Simulation summary

Q: What does rev-vdW-DF2 give for the reaction C2H5* → C2H4* + H* on Al-terminated θ-CuAl2(001) precovered with 10.9 O per nm² (1.46 nm² cell) (remark: not checked against measurements; the surface itself rearranges; an adsorbed state may be short-lived; the layer rearranges into a higher form than its reference, and a lower one may exist; the layer has a lower arrangement that the search missed; may include a further rebuilding of the surface)?
A: The reaction energy with each species adsorbed separately is 0.79 eV.

Q: What does optB88-vdW//rev-vdW-DF2 give for the reaction Rh(cod)(Cp)* → Rh(cyclo[CCHCHCHCH])(cod)* + H* on Rh(211) (cod: 1,5-cyclooctadiene) (remark: this method puts whole depositions too far uphill)?
A: The reaction energy with each species adsorbed separately is -1.06 eV.